We ran r2SCAN+SOC on the (110) surface of VW2Si6 (I4/mmm) (4.5 Å film) and found that its work function is 4.3 eV.

We ran HSE06 on a Ta substitutional on Cd in wurtz-stannite Cu<sub>2</sub>CdSiS<sub>4</sub> (1 in 4) and found that its theoretical widest gap near the Fermi level is 1.357 eV, its theoretical gap between filled and empty levels is 0.699 eV, its net spin moment of the cell is 1 μB and its largest spin moment on one atom is 0.573 μB. Experimentally, undoped Cu2CdSiS4 (orthorhombic, Pmn21) has a band gap of 2.45 eV.

We ran MS-PBEl on a Se substitutional on As (site 4 of 4) in GaAl<sub>4</sub>PAs<sub>4</sub> (Cm, monoclinic) (1 in 16) and found that its theoretical widest gap near the Fermi level is 1.580 eV and its theoretical gap between filled and empty levels is 0.000 eV.

When RuCo<sub>2</sub>Ni<sub>3</sub>Al<sub>6</sub> (100) (P2/m, monoclinic) (18.1 Å film) is calculated with PBEsol, the work function is 4.9 eV.